First-principles data

crystal & symmetry & case & method & remark & equilibrium activation energy of diffusion by Nb vacancies, from its most stable site (Nb-rich) [eV] & equilibrium activation energy of diffusion by Nb vacancies, from its most stable site (N-rich) [eV] \\
\hline
N$_3$Nb$_4$ & I4/mmm, no. 139 & Cd solute, element-rich limits at μ$_i$ = μ$_i$(pure element) or where a vacancy formation energy reaches zero, other compounds neglected & r2SCAN & this method missed its lab check & 5.01 & 3.38 \\